DFT results

formula & space group & system & theory & result \\
\hline
orthorhombic SeO2 & Pmc21, #26 & - & B1WC & calculated minimum vertical band gap 5.364 eV \\
rhombohedral InGaAl5N7 & R3m, #160 & - & mTASK & calculated minimum vertical band gap 2.381 eV \\
triclinic C9H8BrNO2 & P-1, #2 & at 2 GPa & MS0 & calculated minimum vertical band gap 2.062 eV \\
rhombohedral Sc2PAlO6 & R3, #146 & on the lattice of Sc2VAlO6 & mBEEF & calculated minimum vertical band gap 3.174 eV \\
monoclinic BaSrLaNbO6 & Cm, #8 & - & GW (G₀W₀@r²SCAN) & calculated minimum vertical band gap 4.941 eV; median energy of optical transitions 9.514 eV \\
tetragonal Li4HfS4 & I-42m, #121 & - & HSE06 hybrid DFT & calculated minimum vertical band gap 4.629 eV; directionally averaged hole effective mass (harmonic mean) 1.570 m0 \\
triclinic C4H12Sb10S8 & P-1, #2 & at 2 GPa & HSE06+D3 & calculated minimum vertical band gap 1.539 eV \\
trigonal BaPb2Te3 & P-3m1, #164 & +1% biaxial strain in the (0001) plane, other dimensions held & DD-r²SCANH & calculated minimum vertical band gap 1.844 eV; median energy of optical transitions 3.437 eV \\